First-principles data

[DFT (LDA)] CHCl3 (space group P63), at 8 GPa: volume per atom = 14.0 A^3/atom